DFT-r2SCAN gives V(Se)^0 in cubic ordered PuSe0.25S0.75 (Pm-3m) (32-atom cell, chemical potentials of the pure elements) an energy of formation of 4.65 eV.